According to HSE (33% exact exchange) defect energies with PBEsol corrections in mass action, GaAs–50% GaSb solid solution with 10^18.43 cm⁻³ Cd doping, grown at 500 °C (anion share 0.3) (remark: an upper limit) has a log10 of the compensating charge per cm³ of 12. At the VASP (PBEsol with hybrid band edges) level, Ge, doped with 10^19.75 cm⁻³ Ga, grown at 700 °C (remark: an upper limit) shows a log10 of the compensating charge per cm³ of 12. At the DFT code (r2SCAN) level, zinc-doped GaP with a dopant concentration of 10^17.1 cm⁻³, annealed at 500 °C after growth at 700 °C, an anion share of 0.55 and a hydrogen partial pressure of 10^−2 bar (remark: an upper limit) shows a log10 of the compensating charge per cm³ of 12. According to our DFT code (r2SCAN), phosphorus-doped ZnTe with a dopant concentration of 10^18.2 cm⁻³, annealed at 250 °C after growth at 250 °C, an anion share of 0.23 and a hydrogen partial pressure of 10^−1 bar (remark: an upper limit) has a log10 of the compensating charge per cm³ of 12. According to our DFT code (r2SCAN), silicon alloyed with 25% germanium and grown at 900 °C with 10^19.85 gallium atoms per cubic centimeter (remark: an upper limit) has a log10 of the compensating charge per cm³ of 12. At the HSE06 defect energies in mass-action equilibrium level, CuGaO2 (dopant: Mg, doping density: 10^19.65/cm³, growth: 600 °C at anion share 0.67 and Cu share 1) (remark: an upper limit) shows a log10 of the compensating charge per cm³ of 12. According to HSE (25% exact exchange in Si, 33% in Ge) defect energies with mass action, silicon alloyed with 41% germanium and grown at 400 °C with 10^20 gallium atoms per cubic centimeter (remark: an upper limit) has a log10 of the compensating charge per cm³ of 12. At the VASP (PBEsol) level, MoS2:P ([P] = 10^17.85 cm⁻³, growth temperature 680 °C, anion share 0.75) (remark: an upper limit) shows a log10 of the compensating charge per cm³ of 12. At the DFT code (r2SCAN) level, SnO, doped with 10^18.5 cm⁻³ Tl, grown at 300 °C with anion share 1 and 10^−2 bar of hydrogen, annealed at 250 °C (remark: hydrogen from H2 or its compound with the anion, whichever gives it the lower chemical potential; an upper limit) shows a log10 of the compensating charge per cm³ of 12. At the HSE06 defect energies in mass-action equilibrium level, CuAlO2–CuGaO2 alloy (50% CuGaO2) doped with Mg to 10^19.9 cm⁻³, grown at 700 °C, anion share 0.6, copper share 1 and a hydrogen partial pressure of 10^−2 bar, with a post-growth anneal at 600 °C (remark: hydrogen from H2 or its compound with the anion, whichever gives it the lower chemical potential; an upper limit) shows a log10 of the compensating charge per cm³ of 12. According to our DFT code (r2SCAN), CuInSe2 (dopant: Mg, doping density: 10^19.9/cm³, growth: 950 °C at anion share 0.95 and Cu share 1) has a log10 of the compensating charge per cm³ of 19.53 and a supersaturation of -0.349 eV. According to VASP (PBEsol), diamond (C), doped with 10^19 cm⁻³ Be, grown at 1100 °C with 10^−1 bar of hydrogen, annealed at 600 °C (remark: hydrogen from H2 or its compound with the anion, whichever gives it the lower chemical potential; an upper limit) has a log10 of the compensating charge per cm³ of 12 and a log10 of the solubility per cm³ of 10.00. At the VASP (PBEsol with hybrid band edges) level, germanium alloyed with 50% silicon and grown at 900 °C with 10^19.2 boron atoms per cubic centimeter (remark: an upper limit) shows a log10 of the compensating charge per cm³ of 12. At the DFT code (r2SCAN) level, diamond (C) containing 10^19.7 B atoms/cm³ after growth at 1700 °C (remark: an upper limit) shows a log10 of the compensating charge per cm³ of 12. According to VASP (PBEsol), WS2–15% MoS2 solid solution with 10^20.7 cm⁻³ Nb doping, grown at 1100 °C (anion share 0.65) (remark: an upper limit) has a log10 of the compensating charge per cm³ of 12. At the VASP (PBEsol) level, WS2:Nb ([Nb] = 10^19 cm⁻³, growth temperature 900 °C, anion share 0) (remark: an upper limit) shows a log10 of the compensating charge per cm³ of 12. According to our DFT code (r2SCAN), SnS–SnSe alloy (10% SnSe) doped with Na to 10^18.55 cm⁻³, grown at 400 °C, anion share 1 and a hydrogen partial pressure of 10^−1.5 bar, with a post-growth anneal at 400 °C (remark: hydrogen from H2 or its compound with the anion, whichever gives it the lower chemical potential; an upper limit) has a log10 of the compensating charge per cm³ of 12. According to VASP (PBEsol with hybrid band edges), sodium-doped SnS with a dopant concentration of 10^18.7 cm⁻³, annealed at 250 °C after growth at 300 °C, an anion share of 1 and a hydrogen partial pressure of 10^0 bar (remark: hydrogen from H2 or its compound with the anion, whichever gives it the lower chemical potential; an upper limit) has a log10 of the compensating charge per cm³ of 12. According to HSE06 defect energies in mass-action equilibrium, GaSe:Cd ([Cd] = 10^16.1 cm⁻³, growth temperature 500 °C, anion share 1) (remark: an upper limit) has a log10 of the compensating charge per cm³ of 12. According to our DFT code (r2SCAN), GaAs–40% GaP solid solution with 10^17.9 cm⁻³ Be doping, grown at 600 °C (anion share 0.4) (remark: an upper limit) has a log10 of the compensating charge per cm³ of 12. According to VASP (PBEsol with hybrid band edges), Be-doped cubic BN (10^18.8 cm⁻³) grown at 1700 °C with an anion share of 1 has a log10 of the compensating charge per cm³ of 14.37 and a supersaturation of 0.207 eV. At the DFT code (r2SCAN) level, GaAs, doped with 10^18.1 cm⁻³ Be, grown at 600 °C with anion share 0.5 (remark: an upper limit) shows a log10 of the compensating charge per cm³ of 12. According to our DFT code (r2SCAN), Si–45% Ge alloy with boron doping of 10^19.87 cm⁻³, grown at 900 °C under a hydrogen partial pressure of 10^0 bar and post-annealed at 625 °C (remark: an upper limit) has a log10 of the compensating charge per cm³ of 12. According to VASP (PBEsol), MgTe with 17% ZnTe, doped with 10^15.6 cm⁻³ N, grown at 700 °C with anion share 0.7 and 10^0 bar of hydrogen, annealed at 600 °C (remark: an upper limit) has a log10 of the compensating charge per cm³ of 12. At the DFT code (r2SCAN) level, B-doped 4H-SiC (10^17 cm⁻³) grown at 1425 °C with an anion share of 0.8 (remark: an upper limit) shows a log10 of the compensating charge per cm³ of 12. At the DFT code (r2SCAN) level, niobium-doped WSe2 with a dopant concentration of 10^17.1 cm⁻³, annealed at 425 °C after growth at 600 °C, an anion share of 0.3 and a hydrogen partial pressure of 10^−3.5 bar (remark: an upper limit) shows a log10 of the compensating charge per cm³ of 12. According to VASP (PBEsol), CdTe–25% MgTe solid solution with 10^17.5 cm⁻³ As doping, grown at 500 °C (anion share 0.5) has a log10 of the compensating charge per cm³ of 12.17 and a supersaturation of -0.0458 eV. At the DFT code (r2SCAN) level, Si grown at 1200 °C and doped with B to 10^19.5 cm⁻³ (remark: an upper limit) shows a log10 of the compensating charge per cm³ of 12. At the VASP (PBEsol with hybrid band edges) level, SnSe:Na ([Na] = 10^18.41 cm⁻³, growth temperature 300 °C, anion share 1) (remark: an upper limit) shows a log10 of the compensating charge per cm³ of 12. At the HSE (33% exact exchange) defect energies in mass action level, GaSb:Cd ([Cd] = 10^18.92 cm⁻³, growth temperature 400 °C, anion share 0.7) (remark: an upper limit) shows a log10 of the compensating charge per cm³ of 12. At the HSE (33% exact exchange) defect energies in mass action level, zinc-doped GaAs with a dopant concentration of 10^18.1 cm⁻³, annealed at 400 °C after growth at 520 °C, an anion share of 0.6 and a hydrogen partial pressure of 10^−1 bar (remark: an upper limit) shows a log10 of the compensating charge per cm³ of 12. According to HSE with 25% exact exchange (33% in cubic BN), BAs:Be ([Be] = 10^19.1 cm⁻³, growth temperature 900 °C, anion share 0.5) (remark: an upper limit) has a log10 of the compensating charge per cm³ of 12.